DFT results

1. double perovskite Sr2AlNbO6, under biaxial strain of -1.5% in the (001) plane: LAK (remark: doubtful) directional harmonic mean hole mass ⟨1/mh*⟩⁻¹ 1.179 m0
2. Ca2BiI in R-3m, No. 166: DFT (LDA) directional harmonic mean hole mass ⟨1/mh*⟩⁻¹ 0.337 m0, shear modulus (VRH average) 17.76 GPa, isotropic Young's modulus in the Voigt–Reuss–Hill (VRH) scheme 44.69 GPa, elastic stiffness constant C11 57.32 GPa, elastic stiffness constant C12 19.34 GPa
3. K3Mg2F7 in I4/mmm, No. 139, under biaxial strain of -1% in the (001) plane: DFT-PBEsol directional harmonic mean hole mass ⟨1/mh*⟩⁻¹ 3.359 m0, E(ε) − E(0) 1.518 meV per atom, half-trace of the in-plane stress tensor (compression negative) -1.354 GPa
4. TiBr2I2 in Cmmm, +3.6% shear strain between [001] and [100]: SCAN directional harmonic mean hole mass ⟨1/mh*⟩⁻¹ 1.552 m0
5. C7H6Cl4N2O2 in Cc, No. 9, at 4 GPa: r2SCAN+D3(BJ) (remark: doubtful: two programs disagree under rVV10) directional harmonic mean hole mass ⟨1/mh*⟩⁻¹ 4.973 m0
6. ordered In1.5Al0.5O3 in Cmc21, No. 36: DFT-r2SCAN (remark: doubtful) directional harmonic mean hole mass ⟨1/mh*⟩⁻¹ 1.798 m0
7. Ba4BiI5 in Immm, No. 71, +2.25% [010]/[001] shear strain: DFT-PBEsol directional harmonic mean hole mass ⟨1/mh*⟩⁻¹ 0.503 m0, E(ε) − E(0) 0.295 meV per atom, shear stress σs 0.090 GPa
8. Zr2TiS6 in P-31c: rev-vdW-DF2 directional harmonic mean hole mass ⟨1/mh*⟩⁻¹ 0.594 m0, ΔE relative to the P-31m ordered structure (67% unlike pairs) -0.153 meV per atom
9. C5FeO5 in C2/c, No. 15: r2SCAN+rVV10 (remark: doubtful) directional harmonic mean hole mass ⟨1/mh*⟩⁻¹ 5.964 m0
10. PbBi2O4 in C2/m, No. 12: r2SCAN+rVV10 (remark: doubtful: it relaxed to a cell whose proportions differ from the given one's by over 8%) directional harmonic mean hole mass ⟨1/mh*⟩⁻¹ 0.592 m0
11. alpha-SnSe in Pnma, +1.12% shear strain between [010] and [001]: OFR2 directional harmonic mean hole mass ⟨1/mh*⟩⁻¹ 0.318 m0 [expt.: unstrained SnSe (orthorhombic, Pnma): hole mass = 0.15 m_e (density-of-states)]
12. AsSeI in P-1, No. 2, cell parameters taken from AsSI: DFT (LDA) directional harmonic mean hole mass ⟨1/mh*⟩⁻¹ 0.588 m0
13. ordered PbZnS0.5Se1.5 in P3m1, No. 156: mTASK directional harmonic mean hole mass ⟨1/mh*⟩⁻¹ 0.622 m0
14. ordered RbCuS0.5Te0.5 in Amm2, No. 38: DFT-PBEsol (remark: doubtful) directional harmonic mean hole mass ⟨1/mh*⟩⁻¹ 0.534 m0
15. InSbS2 in R3m, No. 160: rVV10 directional harmonic mean hole mass ⟨1/mh*⟩⁻¹ 0.288 m0
16. CsTlSe in P4/nmm: DFT (LDA) (remark: doubtful) directional harmonic mean hole mass ⟨1/mh*⟩⁻¹ 1.061 m0
17. CaAl2S4 in I422, No. 97: DFT-r2SCAN directional harmonic mean hole mass ⟨1/mh*⟩⁻¹ 1.151 m0
18. CaMg2BN3 in I4/mmm: DFT-PBEsol directional harmonic mean hole mass ⟨1/mh*⟩⁻¹ 0.881 m0, shear modulus (VRH average) 40.78 GPa, isotropic Young's modulus in the Voigt–Reuss–Hill (VRH) scheme 108.1 GPa, elastic stiffness constant C11 162.0 GPa, elastic stiffness constant C12 91.73 GPa
19. CuAgCdSiSe2Te2 in C2: HLE16 (remark: doubtful) directional harmonic mean hole mass ⟨1/mh*⟩⁻¹ 0.711 m0
20. BaMg2Si2O7 in C2/c, +2% uniaxial strain along [100]: DFT-r2SCAN directional harmonic mean hole mass ⟨1/mh*⟩⁻¹ 5.473 m0, E(ε) − E(0) 1.119 meV per atom, longitudinal stress in uniaxial tension (+) or compression (−) 1.324 GPa
21. GaAl4PAs4 in R3m, +3.38% shear strain between [1-100] and [11-20]: DFT-r2SCAN directional harmonic mean hole mass ⟨1/mh*⟩⁻¹ 0.257 m0, E(ε) − E(0) 4.083 meV per atom, shear stress σs 1.734 GPa
22. TiO2 in P63/mmc, No. 194: rSCAN (remark: doubtful) directional harmonic mean hole mass ⟨1/mh*⟩⁻¹ 1.483 m0 [expt.: TiO2 (anatase, I41/amd): hole mass = 0.8 m_e]
23. LaClAt2 in R3m, No. 160: TASK directional harmonic mean hole mass ⟨1/mh*⟩⁻¹ 0.665 m0
24. Sn3P4 in P-43m, No. 215, under biaxial strain of -0.8% in the (111) plane: DFT-r2SCAN directional harmonic mean hole mass ⟨1/mh*⟩⁻¹ 0.399 m0, median optical transition energy E_med 3.826 eV, E(ε) − E(0) 1.256 meV per atom, half-trace of the in-plane stress tensor (compression negative) -0.969 GPa